First-principles data

HSE06 hybrid DFT predicts that a neutral Sn vacancy (site 1 of 2) in Pb3TiSn2O9 [P3m1] (30-atom cell, from the pure elements) (remark: doubtful: it includes the strain energy of another functional's geometry) has a formation enthalpy of 10.6 eV.
HSE06 hybrid DFT gives the (11-20) facet of CoRu2Mo [P-6m2, No. 187] (d_slab = 4.0 Å) (remark: doubtful: it includes the strain energy of another functional's geometry) a surface energy of 2.3 J/m^2.
r2SCAN meta-GGA predicts that a gallium atom occupying a boron lattice site in NiB [C2/c, No. 15] (1 of 16 replaced) has a unit-cell parameter a of 4.203 Å, a length of lattice vector b of 4.201 Å, a cell length c of 7.752 Å, an average of the 2 shortest interatomic distances from the doping site of 2.089 Å and a volume change per atom of 4.069 %.
r2SCAN-L gives a lead atom occupying a silicon lattice site in Cu2HfSi2 [I4/mmm, No. 139] (1 of 10 replaced) a mean density of states in a window of roughly ±0.4 eV centred on EF of 0.301 states/eV per atom.
HSE06+D3 predicts that HRhS2 [Pmn21, No. 31] has an atomic volume of 16 Å³/atom.
r2SCAN meta-GGA predicts that a neutral oxygen vacancy defect in AlMoSr2O6 [Fm-3m, No. 225] (40 atoms per supercell) has a mean density of states in a window of roughly ±0.4 eV centred on EF of 0.239 states/eV per atom, a near-EF spin polarization of 96.74 % and a cell spin magnetic moment of 6 μ_B.
HSE06 hybrid DFT gives a nitrogen atom occupying a sulfur lattice site in a sheet of TaS2 (12.5% N doping) a mean density of states in a window of roughly ±0.4 eV centred on EF of 0.271 states/eV per atom.
BEEF-vdW predicts that the (010) facet of MoBa3O6 [C2/m, No. 12] (d_slab = 6.0 Å) has an ionization potential (IP) of 4.6 eV.
r2SCAN meta-GGA gives the (110) facet of AlNi2Mg [Fm-3m, No. 225] (d_slab = 8.3 Å) an avg. NN distance rNN of 2.478 Å, a distance between the top and bottom atomic planes of the slab of 6.833 Å and a min. internuclear distance of 2.428 Å.
PET-OMat-S (machine-learned potential) predicts that AlGaNP [Pmn21, No. 31] has a K0 of 104 GPa.
mBEEF gives the (10-10) facet of Al3AuLa3Si2 [P-62m, No. 189] (d_slab = 6.2 Å) a mean density of states in a window of roughly ±0.2 eV centred on EF of 0.332 states/eV per atom.
HSE06 hybrid DFT predicts that Zn3Cd2SeSTe3 [Cm, No. 8] has a calculated VBM–CBM gap of 1.0 eV.
HSE06 hybrid DFT predicts that GaAlAg4 [P321, No. 150] has a heat of formation of -0.1 eV atom⁻¹.
GGA-PBEsol gives a neutral oxygen vacancy defect (site 1 of 4) in Hf3Al2Sr3O12 [R3, No. 146] (40 atoms per supercell) a calculated maximum gap around the Fermi energy of 2.128 eV and a calculated gap between the highest occupied and lowest unoccupied levels of 1.616 eV.
GGA-PBEsol predicts that a lead atom occupying a silver lattice site (4-fold site) in Ag6SiSO8 [I41/amd, No. 141] (1 of 12 replaced) has a calculated gap between the highest occupied and lowest unoccupied levels of 0.000 eV.
GAM predicts that Zn substituting for Al (6-fold site) in Y3Ag2Al7 [C2/m] (1 in 21) (remark: doubtful: it includes the strain energy of another functional's geometry) has a substitution energy E_sub of 0.3 eV.
DFT-LDA gives a selenium atom occupying a bromine lattice site (next to 3 Pb) in a sheet of Pb2CaBr6 (1 of 18 replaced) a calculated maximum gap around the Fermi energy of 2.490 eV and a calculated gap between the highest occupied and lowest unoccupied levels of 0.130 eV.
r2SCAN meta-GGA predicts that an indium atom occupying a zinc lattice site in ZnBeTe2 [P3m1, No. 156] (1 of 9 replaced) has a calculated maximum gap around the Fermi energy of 1.529 eV and a calculated gap between the highest occupied and lowest unoccupied levels of 0.000 eV.
r2SCAN meta-GGA gives Al2BP2As [P3m1, No. 156] a harmonic mean of the directional hole effective masses of 0.283 m_e.
HSE06+D3(BJ) predicts that a neutral Zr-on-Hf antisite (site 4 of 4) in Hf4ZrSSe9 [P3m1] (45-atom cell) has a calculated maximum gap around the Fermi energy of 1.056 eV and a calculated gap between the highest occupied and lowest unoccupied levels of 1.056 eV.
MACE-MPA-0 (machine-learned potential) predicts that Nb substituting for Ta in TaSn3SSe7 [P3m1] (1 in 4) (remark: doubtful: it includes the strain energy of another functional's geometry) has a substitution energy E_sub of -0.2 eV.
HSE06 hybrid DFT predicts that a neutral interstitial hydrogen atom in KRbI2O6 [Pm, No. 6] (30 atoms per supercell) (remark: doubtful: two programs disagree under PBEsol) has a maximum local spin moment of 0.788 μ_B.
PET-OMat-S (machine-learned potential) gives CaZn2GaSi [I-4m2] a heat of formation of -0.3 eV atom⁻¹.
GGA-PBEsol gives Ni5Fe3 [Cmmm, No. 65] a net magnetic moment μ of 1.4 μB per atom.